DFT results

r2SCAN+rVV10 run on Mo(110) surface with a 1/2 ML (2×1) oxygen overlayer in threefold sites, Si atom (in C8H21N2Si; bonded to H and 2 N, and to O of the surface) of reacted SiH2(NEt2)2 (split into C8H21N2Si (on O) and H (on Mo)), adsorbate coverage of 0.55 per nm² (remark: other products may be lower) finished: interatomic distance between bonded Si and H atoms = 1.47 angstrom, interatomic distance between bonded Si and N atoms = 1.70 angstrom, distance from adsorbate Si to the bonded surface O atom = 1.71 angstrom, height above the topmost non-hydrogen atom of the adsorbate-free surface = 1.9 angstrom
r2SCAN+rVV10 run on bare Co(0001) slab, Si atom (in ClHSi; bonded to H and Cl, and to 3 Co of the surface) of reacted SiH3Cl (split into ClH2Si (on Co) and H (on Co)), adsorbate coverage of 1.19 per nm² (remark: other products may be lower) finished: interatomic distance between bonded Si and H atoms = 1.71 angstrom, interatomic distance between bonded Si and Cl atoms = 2.04 angstrom, minimum adsorbate–substrate bond length d(Si–Co) = 2.21 angstrom, Si-Co bond length to surface (max) = 2.25 angstrom, height above the topmost non-hydrogen atom of the adsorbate-free surface = 1.8 angstrom
r2SCAN+rVV10 run on dimerized Si(100) (2×1) with a monolayer of F, one on each dimer atom, surface Si atom (bonded to H and 3 Si; 1.5 Å below the adsorbate-free surface's top heavy atom) beside reacted SiH3(NiPr2) (split into C6H16FNSi (with F from the slab, with no bond to the surface) and H (on Si)), adsorbate coverage of 0.85 per nm² (remark: other products may be lower) finished: interatomic distance between bonded Si and H atoms = 1.48 angstrom, shortest Si–Si bond length = 2.35 angstrom, longest Si-Si bond distance = 2.41 angstrom
r2SCAN+rVV10 run on β-Si3N4(0001) slab terminated by 6.0 NH2 and 6.0 NH per square nanometer of surface, Si atom (in C4H13N2Si; bonded to H and 2 N, and to N of the surface) of the adsorbed product of the step N-SiH2(NHtBu)* + NH2 → N-SiH(NH2)(NHtBu)* + H (earlier: SiH2(NHtBu)2 binds at N-H and loses NHtBu as tBuNH2), adsorbate coverage of 0.67 per nm² (remark: the product may have lower forms) finished: interatomic distance between bonded Si and H atoms = 1.49 angstrom, smallest bond length d(Si–N) = 1.72 angstrom, longest Si–N bond = 1.74 angstrom, distance from adsorbate Si to the bonded surface N atom = 1.71 angstrom, height above the topmost non-hydrogen atom of the adsorbate-free surface = 1.6 angstrom